Computed values

Formula	Symmetry	Functional	Mean electron effective mass [m_e]
Bi2MgO4	P42/mbc	r2SCAN	1.31